DFT results

WC predicts that ZrNbRu2Si2 (Pm) has a density of states within about 0.4 eV of the Fermi level of 0.627 states/eV per atom.
PBEsol gives titanium orthosilicate (Cmmm) (in the unit cell of GeSiO4) a shear modulus (Hill average) of 121.7 GPa, a Young's modulus (Hill average) of 325.6 GPa, a Poisson's ratio (Hill average) of 0.337, a longitudinal speed of sound in a polycrystal of 10.51 km/s and a transverse speed of sound in a polycrystal of 5.206 km/s.
PBEsol gives a sheet of iron(II) sulfide (remark: doubtful: the cells may be in different spin or electronic states, so their differences needn't come from the stated change) a work function of 4.88 eV.
PET-OMAD-S (machine-learned potential) predicts that HfTi3Si8 (Amm2) has an energy of formation of -0.66 eV per atom.
r²SCAN+D4 predicts that In5AuSe8 (F-43m) has a theoretical band gap of 0.00 eV.
PBEsol predicts that BiSc2O4Cl (P4/mmm) has a volume of 17.4 Å³ per atom.
PBE gives In4As3P (P-43m) (+1.5% uniaxial strain along [001]) an energy relative to the unstrained cell of 0.778 meV/atom and a uniaxial stress, positive in tension of 0.704 GPa.
LDA predicts that Cu4CoNiSn2 (Amm2) (-2.4% uniaxial strain along [001]) has a volume of 12.8 Å³ per atom.
PBE predicts that Ti3WSi4 (Pmm2) ((001)-plane biaxial strain: -1%) has a lattice constant a of 2.981 Å, a lattice constant b of 8.074 Å, a lattice constant c of 4.915 Å, a density of 6.173 g/cm³, a mean distance to the nearest neighbour of 2.613 Å and a shortest distance from Ti to its first shell of neighbours of 2.607 Å.
PBEsol predicts that NiAl3 (R-3m) (+0.75% biaxial strain in the (0001) plane) has a lattice constant a of 2.837 Å, a lattice constant c of 24.67 Å, a density of 4.045 g/cm³, a mean distance to the nearest neighbour of 2.538 Å, a shortest distance from Al to its first shell of neighbours of 2.442 Å and a longest distance from Al to its first shell of neighbours of 2.837 Å. Experimentally, unstrained NiAl3 (Pnma) has a density of 4 g/cm³.
r²SCAN+rVV10 predicts that cubic zirconia (pressure: 6 GPa) has a hole mass (harmonic mean over directions) of 0.697 m_e.
LAK predicts that TiBiO3 (R3m) (remark: doubtful: it includes the strain energy of another functional's geometry) has an energy of formation of -2.20 eV per atom.
r²SCAN predicts that CdZnS2 (P3m1) has a lowest optical phonon at the zone centre (negative if imaginary) of 29.01 cm⁻¹, a mean electronic relative permittivity of 5.486 and a long-wavelength refractive index (mean over directions) of 2.342.
r²SCAN predicts that MoK3I6 (Fm-3m) has a net moment of 0.30 μB per atom.
HSE06@PBE predicts that HfZn2GeO6 (R3) has a theoretical smallest direct gap of 4.643 eV.
r²SCAN gives TaPb2LaO6 (Fm-3m) a mean electron mass of 0.31 electron masses.